DFT results

Compound & Symmetry & Theory & net magnetic moment μ [μ_B/atom] \\
\hline
triclinic Sn2MoNb & P-1, #2 & r²SCAN & 0.00 \\
monoclinic Cu3Bi2Cs3S6 & P2/c, #13 & r²SCAN & 0.00 \\
triclinic C16H2O6N16Se18S2 & P-1, #2 & r2SCAN+D4 & 0.00 \\
triclinic MoThHgSe6 & P1, #1 & r2SCAN+rVV10 & 0.00 \\